Calculated properties

formula & symmetry & theory & remark & result \\
\hline
CdGaSbTe & R3m, rhombohedral & r²SCAN + SOC & The undoped crystal's own electrons and holes change the coefficient by 10 μV/K or more up to 10¹⁸ per cm³ at 300 K, up to 10¹⁹ at 600 K and up to 10¹⁹ at 900 K, and the second set's often at heavier doping and lower temperature too. Those values, of which some even have their sign reversed, hang on the gap, and on giving electrons and holes the same relaxation time. r2SCAN usually makes a gap too narrow. HSE06 gives these bands a gap of 0.41 eV & undoped carriers of each sign (300 K) 6.5e+16 per cm³; undoped carriers of each sign (600 K) 7.8e+17 per cm³; undoped carriers of each sign (900 K) 2.9e+18 per cm³ \\
lanthanum diarsenide & P2_1/c, monoclinic & HSE06 + SOC & - & undoped carriers of each sign (300 K) 1.1e+16 per cm³; undoped carriers of each sign (600 K) 1.3e+18 per cm³; undoped carriers of each sign (900 K) 8.4e+18 per cm³ \\
Cu4SnP10 & R3m, rhombohedral & HSE06 + SOC & - & undoped carriers of each sign (600 K) 1.2e+15 per cm³; undoped carriers of each sign (900 K) 1e+17 per cm³ \\
Ba2InSbS5 & Cmc2_1, orthorhombic & r²SCAN + SOC & - & undoped carriers of each sign (900 K) 1.8e+16 per cm³ \\
ScTaCo2Sb2 & Pmn2_1, orthorhombic & HSE06 + SOC & - & undoped carriers of each sign (600 K) 1.3e+15 per cm³; undoped carriers of each sign (900 K) 1.5e+17 per cm³ \\
Ag3Sn2Ge3P6 & I-43m, cubic & HSE06 + SOC & - & undoped carriers of each sign (300 K) 4.7e+15 per cm³; undoped carriers of each sign (600 K) 1.3e+18 per cm³; undoped carriers of each sign (900 K) 1.1e+19 per cm³ \\
BiTeSe & C2/m, monoclinic & r²SCAN + SOC & The undoped crystal's own electrons and holes change the coefficient by 10 μV/K or more up to 10¹⁹ per cm³ at 600 K and up to 10²⁰ at 900 K, and the second set's often at heavier doping and lower temperature too. Those values hang on the gap, and on giving electrons and holes the same relaxation time. r2SCAN usually makes a gap too narrow. HSE06 gives these bands a gap of 0.33 eV & undoped carriers of each sign (300 K) 8.6e+16 per cm³; undoped carriers of each sign (600 K) 5e+18 per cm³; undoped carriers of each sign (900 K) 2.9e+19 per cm³ \\
TmAgSi & P-62m & HSE06 & - & undoped carriers of each sign (300 K) 2.3e+20 per cm³; undoped carriers of each sign (600 K) 2.8e+20 per cm³; undoped carriers of each sign (900 K) 3.5e+20 per cm³ \\
AuInO2 & R-3m, rhombohedral & r²SCAN + SOC & The undoped crystal's own electrons and holes change the coefficient by 10 μV/K or more up to 10¹⁸ per cm³ at 300 K, up to 10²⁰ at 600 K and up to 10²⁰ at 900 K, and the second set's often at heavier doping and lower temperature too. Those values hang on the gap, and on giving electrons and holes the same relaxation time. r2SCAN usually makes a gap too narrow. HSE06 gives these bands a gap of 0.95 eV & undoped carriers of each sign (300 K) 6.7e+17 per cm³; undoped carriers of each sign (600 K) 1.4e+19 per cm³; undoped carriers of each sign (900 K) 4.9e+19 per cm³ \\
LaInOSe2 & P4/nmm, tetragonal & r²SCAN + SOC & The undoped crystal's own electrons and holes change the coefficient by 10 μV/K or more up to 10¹⁸ per cm³ at 900 K, and the second set's often at heavier doping and lower temperature too. Those values hang on the gap, and on giving electrons and holes the same relaxation time. r2SCAN usually makes a gap too narrow. HSE06 gives these bands a gap of 1.59 eV & undoped carriers of each sign (600 K) 3.6e+15 per cm³; undoped carriers of each sign (900 K) 2.2e+17 per cm³ \\
BaYCuTe2S & Cmcm, orthorhombic & HSE06 + SOC & - & undoped carriers of each sign (600 K) 9.3e+14 per cm³; undoped carriers of each sign (900 K) 6e+16 per cm³ \\
AgCuZrTe3 & C2/m, monoclinic & HSE06 + SOC & - & undoped carriers of each sign (300 K) 6.4e+14 per cm³; undoped carriers of each sign (600 K) 3.5e+17 per cm³; undoped carriers of each sign (900 K) 3.9e+18 per cm³ \\
IrAsS4 & C2/m, monoclinic & HSE06 + SOC & - & undoped carriers of each sign (600 K) 9.1e+15 per cm³; undoped carriers of each sign (900 K) 4e+17 per cm³ \\
half-Heusler LiZnAs & F-43m & r²SCAN + SOC & - & undoped carriers of each sign (600 K) 1.9e+14 per cm³; undoped carriers of each sign (900 K) 2e+16 per cm³ \\
CuAuSe4 & P2_1/m, monoclinic & r²SCAN + SOC & The undoped crystal's own electrons and holes change the coefficient by 10 μV/K or more up to 10¹⁹ per cm³ at 300 K, up to 10²⁰ at 600 K and up to 10²⁰ at 900 K, and the second set's often at heavier doping and lower temperature too. Those values, of which some even have their sign reversed, hang on the gap, and on giving electrons and holes the same relaxation time. r2SCAN usually makes a gap too narrow. HSE06 gives these bands a gap of 0.52 eV & undoped carriers of each sign (300 K) 1.4e+18 per cm³; undoped carriers of each sign (600 K) 1.2e+19 per cm³; undoped carriers of each sign (900 K) 3.4e+19 per cm³ \\
BaAuP & P6_3/mmc, hexagonal & r²SCAN + SOC & The undoped crystal's own electrons and holes change the coefficient by 10 μV/K or more up to 10²⁰ per cm³ at 300 K, up to 10²⁰ at 600 K and up to 10²⁰ at 900 K, and the second set's often at heavier doping and lower temperature too. Those values, of which some even have their sign reversed, hang on the overlap, and on giving electrons and holes the same relaxation time. r2SCAN can close a real gap & undoped carriers of each sign (300 K) 1.4e+20 per cm³; undoped carriers of each sign (600 K) 1.7e+20 per cm³; undoped carriers of each sign (900 K) 2.2e+20 per cm³ \\
Nb2Co2GaSb & I-42d, tetragonal & HSE06 + SOC & - & undoped carriers of each sign (600 K) 9e+14 per cm³; undoped carriers of each sign (900 K) 1.2e+17 per cm³ \\
SrLaAsTe & R3m, rhombohedral & r²SCAN + SOC & The undoped crystal's own electrons and holes change the coefficient by 10 μV/K or more up to 10¹⁸ per cm³ at 900 K, and the second set's often at heavier doping and lower temperature too. Those values hang on the gap, and on giving electrons and holes the same relaxation time. r2SCAN usually makes a gap too narrow. HSE06 gives these bands a gap of 1.12 eV & undoped carriers of each sign (600 K) 4.3e+15 per cm³; undoped carriers of each sign (900 K) 2.1e+17 per cm³ \\
Pr2BiN & P4/nmm, tetragonal & r²SCAN + SOC & The undoped crystal's own electrons and holes change the coefficient by 10 μV/K or more up to 10²⁰ per cm³ at 300 K, up to 10²¹ at 600 K and up to 10²¹ at 900 K, and the second set's often at heavier doping and lower temperature too. Those values, of which some even have their sign reversed, hang on the overlap, and on giving electrons and holes the same relaxation time. r2SCAN can close a real gap. In the DFT code and without spin-orbit coupling, HSE06 gives these bands no gap & undoped carriers of each sign (300 K) 1.8e+20 per cm³; undoped carriers of each sign (600 K) 2.3e+20 per cm³; undoped carriers of each sign (900 K) 2.9e+20 per cm³ \\
BaCaMgTe3 & Cmcm, orthorhombic & HSE06 + SOC & - & undoped carriers of each sign (900 K) 2.7e+14 per cm³ \\
strontium hexaboride & Pm-3m, cubic & r²SCAN + SOC & The undoped crystal's own electrons and holes change the coefficient by 10 μV/K or more up to 10¹⁹ per cm³ at 300 K, up to 10²⁰ at 600 K and up to 10²⁰ at 900 K, and the second set's often at heavier doping and lower temperature too. Those values hang on the gap, and on giving electrons and holes the same relaxation time. r2SCAN usually makes a gap too narrow. HSE06 gives these bands a gap of 0.41 eV & undoped carriers of each sign (300 K) 9.1e+18 per cm³; undoped carriers of each sign (600 K) 3.1e+19 per cm³; undoped carriers of each sign (900 K) 6.4e+19 per cm³ \\
Cu2CdSnTe3Se & Cm & HSE06 + SOC & - & undoped carriers of each sign (300 K) 2.9e+14 per cm³; undoped carriers of each sign (600 K) 1.3e+17 per cm³; undoped carriers of each sign (900 K) 1.5e+18 per cm³ \\
MgSc2HfN4 & P2/m, monoclinic & HSE06 + SOC & - & undoped carriers of each sign (600 K) 3.2e+16 per cm³; undoped carriers of each sign (900 K) 7.1e+17 per cm³ \\
RhAsS & Pca2_1, orthorhombic & r²SCAN + SOC & The undoped crystal's own electrons and holes change the coefficient by 10 μV/K or more up to 10¹⁸ per cm³ at 900 K, and the second set's often at heavier doping and lower temperature too. Those values hang on the gap, and on giving electrons and holes the same relaxation time. r2SCAN usually makes a gap too narrow. HSE06 gives these bands a gap of 1.83 eV & undoped carriers of each sign (900 K) 1.1e+17 per cm³ \\
Hf2Pd2AlBi & I-42d, tetragonal & HSE06 + SOC & - & undoped carriers of each sign (300 K) 6.6e+14 per cm³; undoped carriers of each sign (600 K) 4.7e+17 per cm³; undoped carriers of each sign (900 K) 6.1e+18 per cm³ \\
Ag4CdGe2S7 & Cc, monoclinic & r²SCAN + SOC & The undoped crystal's own electrons and holes change the coefficient by 10 μV/K or more up to 10¹⁸ per cm³ at 900 K, and the second set's often at heavier doping and lower temperature too. Those values hang on the gap, and on giving electrons and holes the same relaxation time. r2SCAN usually makes a gap too narrow. HSE06 gives these bands a gap of 1.85 eV & undoped carriers of each sign (900 K) 6.6e+16 per cm³ \\
ordered Mg0.25Cd0.25Zn0.5O & I-42m, tetragonal & r²SCAN + SOC & - & undoped carriers of each sign (900 K) 2.2e+16 per cm³ \\
As8Te9 & R-3m, rhombohedral & r²SCAN + SOC & The undoped crystal's own electrons and holes change the coefficient by 10 μV/K or more up to 10¹⁹ per cm³ at 300 K, up to 10²⁰ at 600 K and up to 10²⁰ at 900 K, and the second set's often at heavier doping and lower temperature too. Those values, of which some even have their sign reversed, hang on the overlap, and on giving electrons and holes the same relaxation time. r2SCAN can close a real gap. HSE06 gives these bands no gap & undoped carriers of each sign (300 K) 1.6e+19 per cm³; undoped carriers of each sign (600 K) 4.9e+19 per cm³; undoped carriers of each sign (900 K) 9.6e+19 per cm³ \\
chalcopyrite In0.5Ga0.5As & - & r²SCAN + SOC & The undoped crystal's own electrons and holes change the coefficient by 10 μV/K or more up to 10¹⁸ per cm³ at 600 K and up to 10¹⁹ at 900 K, and the second set's often at heavier doping and lower temperature too. Those values, of which some even have their sign reversed, hang on the gap, and on giving electrons and holes the same relaxation time. r2SCAN usually makes a gap too narrow. HSE06 gives these bands a gap of 0.80 eV & undoped carriers of each sign (300 K) 3e+14 per cm³; undoped carriers of each sign (600 K) 6.8e+16 per cm³; undoped carriers of each sign (900 K) 5.8e+17 per cm³ \\
NbNiB2 & Pnma & r²SCAN + SOC & The undoped crystal's own electrons and holes change the coefficient by 10 μV/K or more up to 10²¹ per cm³ at 300 K, up to 10²¹ at 600 K and up to 10²¹ at 900 K, and the second set's often at heavier doping and lower temperature too. Those values, of which some even have their sign reversed, hang on the overlap, and on giving electrons and holes the same relaxation time. r2SCAN can close a real gap & undoped carriers of each sign (300 K) 2.6e+21 per cm³; undoped carriers of each sign (600 K) 2.9e+21 per cm³; undoped carriers of each sign (900 K) 3.2e+21 per cm³ \\
TaIrSi & Pnma & r²SCAN + SOC & The undoped crystal's own electrons and holes change the coefficient by 10 μV/K or more up to 10²¹ per cm³ at 300 K, up to 10²¹ at 600 K and up to 10²¹ at 900 K, and the second set's often at heavier doping and lower temperature too. Those values, of which some even have their sign reversed, hang on the overlap, and on giving electrons and holes the same relaxation time. HSE06 gives these bands no gap & undoped carriers of each sign (300 K) 6.8e+20 per cm³; undoped carriers of each sign (600 K) 7.8e+20 per cm³; undoped carriers of each sign (900 K) 9.7e+20 per cm³ \\
hexagonal antiperovskite Ba3BiN & - & r²SCAN + SOC & The undoped crystal's own electrons and holes change the coefficient by 10 μV/K or more up to 10¹⁸ per cm³ at 900 K, and the second set's often at heavier doping and lower temperature too. Those values hang on the gap, and on giving electrons and holes the same relaxation time. r2SCAN usually makes a gap too narrow. HSE06 gives these bands a gap of 0.99 eV & undoped carriers of each sign (600 K) 1.8e+16 per cm³; undoped carriers of each sign (900 K) 5.4e+17 per cm³ \\